compound & system & method & remark & ¹¹⁵In C_Q [MHz] \\
\hline
low-density amorphous InGaZnO4 (4.75 g/cm³) & In atom (bonded to 4 O and 1 H; to 5 O without the defect; 1.81 Å from the defect) at interstitial H (charge -1; as H on metal; nearest metals Zn at 1.7 Å, In at 1.8 Å, Zn at 2.9 Å, In at 3.2 Å and Ga at 3.3 Å) & HSE06 on r2SCAN geometries & such values missed their lab check, which had only other elements; a learned potential made the glass; usually not the lowest form at this charge & 242 \\